How well do first-principles methods describe KP15 (P-1)?

Band gap: experiment: 1.8 eV (single crystal, photoluminescence) | calculated: r²SCAN+rVV10 1.47 eV; HSE06 1.99 eV